Computed values

## GaIn3Sr2O8 [R-3m, No. 166]
PBEsol results
electron effective mass: 0.28 m_0